Calculated properties

Compound; Symmetry; System; Theory; Remark; Result
zinc-blende gallium(III) arsenide; F-43m; iridium-for-gallium substitution (Ir_Ga), neutral; r2SCAN + T-matrix and Boltzmann transport; "this method missed its lab check; rough, as its electronic state depends on the k-points; rough, as its distortion may be an artifact of one k-point"; "defect concentration at which κ_latt(300 K) is 10% below its defect-free value 1.6e+18 cm^-3; defect concentration at which κ_latt(300 K) is 50% below its defect-free value 4e+19 cm^-3"
α-gallium(III) oxide; R-3c; sulfur-for-oxygen substitution (S_O), neutral, averaged over directions; r2SCAN + T-matrix and Boltzmann transport; this method missed its lab check; defect concentration at which κ_latt(300 K) is 10% below its defect-free value 9.5e+19 cm^-3
wurtzite zinc(II) oxide; -; sodium in an interstitial position (Na_i), charge +1, no free-carrier scattering, averaged over directions; HSE06 (partly with r2SCAN force constants) + T-matrix and Boltzmann transport; "the same calculation in r2SCAN missed its lab check on dopants that give free carriers; the defect's scattering is probably a little low"; "defect concentration at which κ_latt(300 K) is 10% below its defect-free value 2.4e+19 cm^-3; defect concentration at which κ_latt(300 K) is 50% below its defect-free value 3.5e+20 cm^-3"
wurtzite beryllia; -; arsenic-for-oxygen substitution (As_O), neutral, 1 unpaired electron, averaged over directions; r2SCAN + T-matrix and Boltzmann transport; "this method missed its lab check; leaves out scattering by the defect's spin or reorientation"; "defect concentration at which κ_latt(300 K) is 10% below its defect-free value 3.5e+18 cm^-3; defect concentration at which κ_latt(300 K) is 50% below its defect-free value 4.1e+19 cm^-3"
rutile stannic oxide; P4_2/mnm; chlorine-for-oxygen substitution (Cl_O), charge +1, no free-carrier scattering, averaged over directions; HSE06 (partly with r2SCAN force constants) + T-matrix and Boltzmann transport; "the same calculation in r2SCAN missed its lab check on dopants that give free carriers; the defect's scattering is probably a little low; rough, as an atom is too loosely held to be harmonic"; "defect concentration at which κ_latt(300 K) is 10% below its defect-free value 4.2e+19 cm^-3; defect concentration at which κ_latt(300 K) is 50% below its defect-free value 5.9e+20 cm^-3"
MgO; Fm-3m; Bi on Mg's site, charge +3, no free-carrier scattering; PBEsol (partly with r2SCAN force constants) + T-matrix and Boltzmann transport; "the same calculation in r2SCAN missed its lab check on dopants that give free carriers; the defect's scattering is probably a little low"; "defect concentration at which κ_latt(300 K) is 10% below its defect-free value 1.2e+19 cm^-3; defect concentration at which κ_latt(300 K) is 50% below its defect-free value 1.6e+20 cm^-3"
β-Si3N4; P63/m; As on Si's site, charge -3, As relaxed off the site, like an interstitial beside a vacancy, no free-carrier scattering, averaged over directions; PBEsol (partly with r2SCAN force constants) + T-matrix and Boltzmann transport; "the same calculation in r2SCAN missed its lab check on dopants that give free carriers; the defect's scattering is probably a little low; this method makes the pure crystal's conductivity far too high; a defect's relative effect may be much too large"; "defect concentration at which κ_latt(300 K) is 10% below its defect-free value 2.3e+18 cm^-3; defect concentration at which κ_latt(300 K) is 50% below its defect-free value 3e+19 cm^-3"
wurtzite gallium(III) nitride; -; boron-for-nitrogen substitution (B_N), charge -1, 1 unpaired electron, no free-carrier scattering, averaged over directions; r2SCAN + T-matrix and Boltzmann transport; "this method missed its lab check on dopants that give free carriers; the defect's scattering is probably a little low; leaves out scattering by the defect's spin or reorientation; the change in the bonds probably reaches beyond the atoms calculated"; "defect concentration at which κ_latt(300 K) is 10% below its defect-free value 5.6e+18 cm^-3; defect concentration at which κ_latt(300 K) is 50% below its defect-free value 6.8e+19 cm^-3"
4H-silicon carbide; -; manganese-for-silicon substitution (Mn_Si), 4H polytype, quasi-cubic (k) Si site, charge -1, 4 unpaired electrons, no free-carrier scattering, averaged over directions; r2SCAN + T-matrix and Boltzmann transport; "this method missed its lab check on dopants that give free carriers; the defect's scattering is probably a little low; leaves out scattering by the defect's spin or reorientation; rough, as its electronic state depends on the k-points; sensitive to a small gap between the defect's levels"; "defect concentration at which κ_latt(300 K) is 10% below its defect-free value 2.6e+18 cm^-3; defect concentration at which κ_latt(300 K) is 50% below its defect-free value 4.9e+19 cm^-3"
ZnInGaO4 (indium gallium zinc oxide); R3m; strontium-for-indium substitution (Sr_In), ordered model, charge -1, no free-carrier scattering, averaged over directions; HSE06 (partly with r2SCAN force constants) + T-matrix and Boltzmann transport; "the same calculation in r2SCAN missed its lab check on dopants that give free carriers; the defect's scattering is probably a little low; the real, disordered material conducts heat much less well"; defect concentration at which κ_latt(300 K) is 10% below its defect-free value 1.8e+20 cm^-3
zinc-blende indium(III) arsenide; F-43m; boron in an interstitial position (B_i), charge +1, no free-carrier scattering; r2SCAN + T-matrix and Boltzmann transport; "this method missed its lab check on dopants that give free carriers; the defect's scattering is probably a little low; the host's gap nearly or wholly closes in this functional"; "defect concentration at which κ_latt(300 K) is 10% below its defect-free value 2.3e+18 cm^-3; defect concentration at which κ_latt(300 K) is 50% below its defect-free value 5.9e+19 cm^-3"
diamond-cubic Ge; Fd-3m; Ir on Ge's site, charge -1, no free-carrier scattering; PBEsol (partly with r2SCAN force constants) + T-matrix and Boltzmann transport; "the same calculation in r2SCAN missed its lab check on dopants that give free carriers; rough, as its electronic state depends on the k-points; the host's gap nearly or wholly closes in this functional; the force constants are rough; sensitive to a small gap between the defect's levels"; "defect concentration at which κ_latt(300 K) is 10% below its defect-free value 1.1e+18 cm^-3; defect concentration at which κ_latt(300 K) is 50% below its defect-free value 3.4e+19 cm^-3"